Crystal; Case; Method; Remark; Electric quadrupole coupling constant C_Q of the O-17 nucleus [MHz]; EFG asymmetry parameter η
a-InGaZnO4 (cooling rate 270 K/ps); "O atom (bonded to 2 Ga and 1 Zn; 2.94 Å from the defect) at interstitial H (charge -1; as a hydroxyl; nearest metals Ga at 2.3 Å, Ga at 2.6 Å, In at 2.9 Å, Ga at 2.9 Å and Zn at 3.0 Å)"; DFT (r2SCAN); "such values missed their lab check; a learned potential made the glass; metals trap two of the electrons, and in HSE06 such forms are almost never as stable as charge +1; includes a lasting rearrangement of the glass"; -4.09; 0.70